DFT results

DFT (r2SCAN) gives the (11-20) YZrCu2Ga2 surface (P-6m2, no. 187) (film 4.2 angstroms in thickness) a mean nearest-neighbor separation of 2.610 angstrom, an extent of the slab's atomic coordinates along the surface normal of 2.408 angstrom and a shortest interatomic distance of 2.517 angstrom.
DFT (PBEsol) predicts that the (100) FrLiPo surface (P4/nmm, no. 129) (film 10.3 angstroms in thickness) has an ionization potential of 3.69 eV.
hybrid DFT (HSE06) predicts that a substitutional As impurity at the Si site in Y2Pd5Si2 (P4/mmm, no. 123) (sublattice concentration 1/8) has a substitutional energy of 0.04 eV.
HSEsol gives the (100) Zr4NiGe surface (I422, no. 97) (film 13.0 angstroms in thickness) an E_vac − EF of 2.98 eV.